Computed values

Crystal & Symmetry & System & Functional & Calculated energy gap [eV] \\
\hline
FePt2Ni & I-4m2 & - & HSE06 hybrid DFT & 0.00 \\
AgVF6 & C2/m & (100) surface, 3.9 Å film & HSE06 hybrid DFT & 2.24 \\
mu-phase Ta$_{6}$Ni$_{7}$(10$\bar{1}$1) surface & - & thickness t = 12.3 Å & HISS & 0.00 \\
LaIrZn & No. 62 & - & HSE03 & 0.00 \\